Computed values

DFT (PBEsol) run on yttrium orthoniobate (YNbO₄) (P2/c), (010) slab, 10.8 Å film finished: mean distance to the nearest neighbour = 1.931 Å, distance between the film's outermost nuclei = 10.06 Å, shortest distance between two atoms = 1.836 Å
DFT (LDA) run on palladium disulfide (PdS₂) (Pbca), (010) slab, 8.4 Å film finished: mean distance to the nearest neighbour = 2.137 Å, distance between the film's outermost nuclei = 7.046 Å, shortest distance between two atoms = 2.028 Å
DFT (r2SCAN) run on wurtzite cadmium monosulfide, (112̄0) slab, 8.3 Å film finished: mean distance to the nearest neighbour = 2.487 Å, distance between the film's outermost nuclei = 6.567 Å, shortest distance between two atoms = 2.460 Å
DFT (PBEsol) run on Sr₂HfTiO₆ (I4/m), (100) slab, 8.4 Å film finished: mean distance to the nearest neighbour = 2.038 Å, distance between the film's outermost nuclei = 7.619 Å, shortest distance between two atoms = 1.760 Å